First-principles data

Task: estimate the GGA-PBEsol result for Ba₂S₂Te₂Zr (No. 139).
Answer: bulk modulus 50 GPa